DFT results

formula, case, functional, remark, "surface binding energy of the solute relative to a substitutional site in bulk Mo, negative for binding, at the most stable site on either fracture surface [eV]"
Rh at the Σ13 (431)[1̄11] symmetric tilt grain boundary in bcc Mo, one solute atom per 1.01 nm², r²SCAN, not checked against measurements, -1.31